## Sc2S3 (Fddd)
r2SCAN+D3(BJ) results
formation energy from the elements: -2.31 eV per atom
measured: formation enthalpy = -1171.5 kJ/mol (298 K)